formula  case  functional  remark  BE(Hf 4f7/2) relative to E_vac of the surface prior to adsorption (single-line experimental calibration) [eV]
hydroxylated (1̄11) face of monoclinic-phase HfO₂ bearing 2.3 terminal and 2.3 bridging OH groups per square nanometer  Hf atom (in HHfI2O; bonded to O and 2 I, and to 3 O of the surface) of the adsorbed product of the step O-HfI3* + H2O → O-HfI2(OH)* + HI (earlier: HfI4 binds at O-H and loses I as HI), coverage = 0.76/nm2  r²SCAN ΔSCF on r²SCAN+rVV10 geometries  its lab check passed, but had no case like this; its calibration, in a metal, may not carry over; the product may have lower forms; less sure for a transition metal in a compound  21.86